4H-SiC, C-site vacancy, 4H polytype, charge +1, spin 1/2, on the quasi-cubic site of C, about Cs symmetry, nucleus: Si with 3 C at 1.86 to 1.90 Å, 3.24 Å from the atom with the most spin, mean of 2 alike by HSE06 (remark: the isotropic part lacks core polarization) → weakest principal silicon-29 hyperfine coupling -102 MHz, median-magnitude eigenvalue of A(²⁹Si) -105 MHz, largest-magnitude principal value of the ²⁹Si hyperfine tensor -151 MHz